formula; symmetry; system; functional; remark; result
hexagonal BaMgCu₂(11-20); P6₃/mmc; 9.0 Å slab; HSE12; -; work function φ 2.80 eV
monoclinic CdZn₅S₅Se; Cm; S-site As (site 1 of 5), 1-in-15 replacement; r2SCAN meta-GGA; doubtful: the moment doesn't fit the electron count, so bands are partly filled on this k-mesh; "total spin moment per cell 0.750 Bohr magnetons; maximum local spin moment 0.231 Bohr magnetons"